Simulation summary

| compound | space group | functional | result |
|---|---|---|---|
| skutterudite CoAs3 | - | r²SCAN+SOC | valence-band spin splitting 0.00 meV; valence-band spin-splitting coefficient α 0.00 eV Å; spin splitting ΔCB 0.00 meV; CB spin-splitting coefficient α 0.00 eV Å |
| C31H34Co3O6P3 | P1 | r²SCAN+SOC | valence-band spin splitting 5 meV; spin splitting ΔCB 0.00 meV |
| NaSCN·2H2O | C2/c | r²SCAN+SOC | valence-band spin splitting 0.00 meV; valence-band spin-splitting coefficient α 0.00 eV Å; spin splitting ΔCB 0.00 meV; CB spin-splitting coefficient α 0.00 eV Å |
| Rb4BeBr6 | Cm | r²SCAN+SOC | valence-band spin splitting 7 meV; valence-band spin-splitting coefficient α 0.12 eV Å; spin splitting ΔCB 0.00 meV |
| Ba3MgTiWO9 | P6_3mc | r²SCAN+SOC | valence-band spin splitting 0.00 meV; spin splitting ΔCB 0.00 meV |
| HfCl2F2 | P2/c | r²SCAN+SOC | valence-band spin splitting 0.00 meV; valence-band spin-splitting coefficient α 0.00 eV Å; spin splitting ΔCB 0.00 meV; CB spin-splitting coefficient α 0.00 eV Å |
| Cs2CdBr2F2 | I4/mmm | r²SCAN+SOC | valence-band spin splitting 0.00 meV; valence-band spin-splitting coefficient α 0.00 eV Å; spin splitting ΔCB 0.00 meV; CB spin-splitting coefficient α 0.00 eV Å |
| Li2HgP4O12 | P2_1/c | r²SCAN+SOC | valence-band spin splitting 0.00 meV; valence-band spin-splitting coefficient α 0.00 eV Å; spin splitting ΔCB 0.00 meV; CB spin-splitting coefficient α 0.00 eV Å |
| Ca6Ge2O | P21/c | r²SCAN+SOC | valence-band spin splitting 0.00 meV; valence-band spin-splitting coefficient α 0.00 eV Å; spin splitting ΔCB 0.00 meV; CB spin-splitting coefficient α 0.00 eV Å |
| BSF | Amm2 | r²SCAN+SOC | valence-band spin splitting 0.00 meV; spin splitting ΔCB 0.00 meV |
| GaPaSnO6 | P-31c | r²SCAN+SOC | valence-band spin splitting 0.00 meV; valence-band spin-splitting coefficient α 0.00 eV Å; spin splitting ΔCB 0.00 meV; CB spin-splitting coefficient α 0.00 eV Å |
| Li10Mg4O9 | P4_2/nmc | r²SCAN+SOC | valence-band spin splitting 0.00 meV; valence-band spin-splitting coefficient α 0.00 eV Å; spin splitting ΔCB 0.00 meV; CB spin-splitting coefficient α 0.00 eV Å |